Computed values

Q: What does optB86b-vdW on r2SCAN geometries give for vacancy-mediated In diffusion in tetragonal iridium oxide (space group No. 136) (on the Ir sublattice, in a pair with one Ir vacancy) (remark: not checked against measurements)?
A: The solute–vacancy binding enthalpy at 0 K (positive when the pair is bound) is 0.02 eV.

Task: estimate the optB86b-vdW on r2SCAN geometries result for vacancy-mediated Bi diffusion in tetragonal Ru₂Al₃ (space group No. 139) (starting from Bi_Ru + V_Ru, lowest-energy pair with Bi moved to the Al site) (remark: not checked against measurements; the host rearranges differently round the pair and the lone vacancy).
Answer: solute–vacancy binding enthalpy at 0 K (positive when the pair is bound) 0.65 eV

Task: estimate the RPBE on r2SCAN geometries result for vacancy-mediated Cd diffusion in tetragonal copper dialuminide (space group No. 140) (on the Al sublattice, in a pair with one Al vacancy) (remark: not checked against measurements).
Answer: solute–vacancy binding enthalpy at 0 K (positive when the pair is bound) 0.50 eV

Task: estimate the r²SCAN result for Li migration by the vacancy mechanism in Ti3SiC2 (space group P63/mmc) (on Si's site, paired with a vacancy of Si) (remark: not checked against measurements).
Answer: solute–vacancy binding enthalpy at 0 K (positive when the pair is bound) -0.04 eV

Task: estimate the r²SCAN result for Zn migration by the vacancy mechanism in RhAl (space group Pm-3m) (on Rh's site, paired with a vacancy of Rh) (remark: not checked against measurements).
Answer: solute–vacancy binding enthalpy at 0 K (positive when the pair is bound) 0.15 eV

Q: What does RPBE on r2SCAN geometries give for Rh migration by the vacancy mechanism in OsAl (space group Pm-3m) (on Al's site, paired with a vacancy of Al) (remark: not checked against measurements; a lower, disordered structure isn't counted; in the lowest pair an atom of Os has filled the Al vacancy and left its own site empty)?
A: The solute–vacancy binding enthalpy at 0 K (positive when the pair is bound) is 0.85 eV.

Q: What does optB86b-vdW on r2SCAN geometries give for vacancy-mediated Ir diffusion in cubic nickel monoaluminide (space group No. 221) (starting from Ir_Al + V_Al, lowest-energy pair with Ir moved to the Ni site) (remark: not checked against measurements; a lower, disordered structure isn't counted)?
A: The solute–vacancy binding enthalpy at 0 K (positive when the pair is bound) is 0.36 eV.

Task: estimate the RPBE on r2SCAN geometries result for vacancy-mediated Ir diffusion in hexagonal hafnium diboride (space group No. 191) (on the Hf sublattice, in a pair with one Hf vacancy) (remark: not checked against measurements; may not be converged with the cell's size).
Answer: solute–vacancy binding enthalpy at 0 K (positive when the pair is bound) 0.55 eV

Q: What does optB86b-vdW on r2SCAN geometries give for vacancy-mediated Sc diffusion in hexagonal tantalum nitride (space group No. 189) (on the Ta sublattice, in a pair with one Ta vacancy) (remark: not checked against measurements; may not be converged with the cell's size)?
A: The solute–vacancy binding enthalpy at 0 K (positive when the pair is bound) is -0.34 eV.

Q: What does PBEsol on r2SCAN geometries give for vacancy-mediated Ga diffusion in cubic ruthenium aluminide (space group No. 221) (on the Al sublattice, in a pair with one Al vacancy) (remark: not checked against measurements; a structure wasn't relaxed in its final electronic state; the vacancy wasn't relaxed in its final electronic state; in the lowest pair an atom of Ru has filled the Al vacancy and left its own site empty)?
A: The solute–vacancy binding enthalpy at 0 K (positive when the pair is bound) is 0.13 eV.

Task: estimate the optB86b-vdW on r2SCAN geometries result for vacancy-mediated Ta diffusion in orthorhombic titanium disilicide (space group No. 63) (replacing titanium, paired with a titanium vacancy, with a < c < b) (remark: not checked against measurements).
Answer: solute–vacancy binding enthalpy at 0 K (positive when the pair is bound) 0.15 eV

Q: What does optB86b-vdW on r2SCAN geometries give for vacancy-mediated Ca diffusion in orthorhombic nickel monosilicide (space group No. 62) (at a Si lattice site with a paired Si vacancy, cell axes ordered b < a < c) (remark: not checked against measurements; the host rearranges differently round the pair and the lone vacancy)?
A: The solute–vacancy binding enthalpy at 0 K (positive when the pair is bound) is 0.61 eV.

Q: What does PBEsol on r2SCAN geometries give for vacancy-mediated Si diffusion in hexagonal molybdenum monocarbide (space group No. 187) (on the C sublattice, in a pair with one C vacancy) (remark: not checked against measurements)?
A: The solute–vacancy binding enthalpy at 0 K (positive when the pair is bound) is 0.18 eV.

Q: What does PBEsol on r2SCAN geometries give for vacancy-mediated Cd diffusion in hexagonal molybdenum phosphide (space group No. 187) (on the Mo sublattice, in a pair with one Mo vacancy) (remark: not checked against measurements; a structure wasn't relaxed in its final electronic state)?
A: The solute–vacancy binding enthalpy at 0 K (positive when the pair is bound) is 0.30 eV.

Task: estimate the r²SCAN result for vacancy-mediated Na diffusion in hexagonal vanadium nitride (space group No. 187) (substituting for V, as a complex with a vacant V site) (remark: not checked against measurements; a structure wasn't relaxed in its final electronic state).
Answer: solute–vacancy binding enthalpy at 0 K (positive when the pair is bound) 0.49 eV

Q: What does optB86b-vdW on r2SCAN geometries give for vacancy-mediated Cu diffusion in orthorhombic zirconium disilicide (space group No. 63) (Zr-site substitution with a V_Zr partner, c < a < b setting) (remark: not checked against measurements)?
A: The solute–vacancy binding enthalpy at 0 K (positive when the pair is bound) is -0.08 eV.

Task: estimate the optB86b-vdW on r2SCAN geometries result for vacancy-mediated K diffusion in tetragonal tungsten disilicide (space group No. 139) (on the Si sublattice, in a pair with one Si vacancy) (remark: not checked against measurements; may not be converged with the cell's size).
Answer: solute–vacancy binding enthalpy at 0 K (positive when the pair is bound) 1.08 eV

Q: What does optB86b-vdW on r2SCAN geometries give for Re migration by the vacancy mechanism in RuSi (space group Pm-3m) (on Si's site, paired with a vacancy of Si) (remark: not checked against measurements; may not be converged with the cell's size)?
A: The solute–vacancy binding enthalpy at 0 K (positive when the pair is bound) is 0.32 eV.

Task: estimate the PBEsol on r2SCAN geometries result for Zr migration by the vacancy mechanism in Ni3Si (space group Pm-3m) (on Ni's site, paired with a vacancy of Ni) (remark: not checked against measurements).
Answer: solute–vacancy binding enthalpy at 0 K (positive when the pair is bound) 0.70 eV

Task: estimate the optB86b-vdW on r2SCAN geometries result for vacancy-mediated Fe diffusion in cubic tantalum carbide (space group No. 225) (on the C sublattice, in a pair with one C vacancy) (remark: not checked against measurements).
Answer: solute–vacancy binding enthalpy at 0 K (positive when the pair is bound) 0.08 eV

Task: estimate the r²SCAN result for vacancy-mediated Ca diffusion in cubic ScAl (space group No. 221) (starting from Ca_Al + V_Al, lowest-energy pair with Ca moved to the Sc site) (remark: not checked against measurements; the host rearranges differently round the pair and the lone vacancy).
Answer: solute–vacancy binding enthalpy at 0 K (positive when the pair is bound) 0.37 eV

Q: What does RPBE on r2SCAN geometries give for vacancy-mediated Ca diffusion in hexagonal Ti₂AlN (space group No. 194) (on the Al sublattice, in a pair with one Al vacancy) (remark: not checked against measurements)?
A: The solute–vacancy binding enthalpy at 0 K (positive when the pair is bound) is 0.18 eV.

Q: What does RPBE on r2SCAN geometries give for vacancy-mediated Ge diffusion in orthorhombic dinickel silicide (space group No. 62) (at a Ni lattice site with a paired Ni vacancy, cell axes ordered b < a < c) (remark: not checked against measurements)?
A: The solute–vacancy binding enthalpy at 0 K (positive when the pair is bound) is 0.31 eV.

Task: estimate the r²SCAN result for vacancy-mediated La diffusion in tetragonal niobium trialuminide (space group No. 139) (on the Al sublattice, in a pair with one Al vacancy) (remark: not checked against measurements).
Answer: solute–vacancy binding enthalpy at 0 K (positive when the pair is bound) 1.43 eV

Q: What does r²SCAN give for vacancy-mediated Mg diffusion in hexagonal vanadium aluminum carbide (space group No. 194) (on the Al sublattice, in a pair with one Al vacancy) (remark: not checked against measurements)?
A: The solute–vacancy binding enthalpy at 0 K (positive when the pair is bound) is -0.05 eV.

Task: estimate the optB86b-vdW on r2SCAN geometries result for vacancy-mediated Ru diffusion in trigonal Ni₂Al₃ (space group No. 164) (on the Al sublattice, in a pair with one Al vacancy) (remark: not checked against measurements; the host rearranges differently round the pair and the lone vacancy; in the lowest pair an atom of Ni has filled the Al vacancy and left its own site empty).
Answer: solute–vacancy binding enthalpy at 0 K (positive when the pair is bound) 0.42 eV

Task: estimate the optB86b-vdW on r2SCAN geometries result for vacancy-mediated Pd diffusion in cubic RuTi (space group No. 221) (on the Ti sublattice, in a pair with one Ti vacancy) (remark: not checked against measurements; may not be converged with the cell's size).
Answer: solute–vacancy binding enthalpy at 0 K (positive when the pair is bound) -0.41 eV

Q: What does RPBE on r2SCAN geometries give for vacancy-mediated K diffusion in cubic zirconium carbide (space group No. 225) (on the Zr sublattice, in a pair with one Zr vacancy) (remark: not checked against measurements)?
A: The solute–vacancy binding enthalpy at 0 K (positive when the pair is bound) is 4.16 eV.

Q: What does PBEsol on r2SCAN geometries give for vacancy-mediated Zn diffusion in tetragonal Nb₄N₃ (space group No. 139) (on the Nb sublattice, in a pair with one Nb vacancy) (remark: not checked against measurements)?
A: The solute–vacancy binding enthalpy at 0 K (positive when the pair is bound) is 0.15 eV.

Q: What does PBEsol on r2SCAN geometries give for vacancy-mediated Ge diffusion in hexagonal palladium silicide (space group No. 189) (on the Pd sublattice, in a pair with one Pd vacancy) (remark: not checked against measurements; the host rearranges differently round the pair and the lone vacancy)?
A: The solute–vacancy binding enthalpy at 0 K (positive when the pair is bound) is 0.37 eV.

Q: What does RPBE on r2SCAN geometries give for vacancy-mediated Rh diffusion in hexagonal Ta₂AlC (space group No. 194) (on the Al sublattice, in a pair with one Al vacancy) (remark: not checked against measurements; the host rearranges differently round the pair and the lone vacancy)?
A: The solute–vacancy binding enthalpy at 0 K (positive when the pair is bound) is -0.13 eV.

Task: estimate the r²SCAN result for La migration by the vacancy mechanism in Ta2C (space group P-3m1) (on Ta's site, paired with a vacancy of Ta) (remark: not checked against measurements).
Answer: solute–vacancy binding enthalpy at 0 K (positive when the pair is bound) 2.98 eV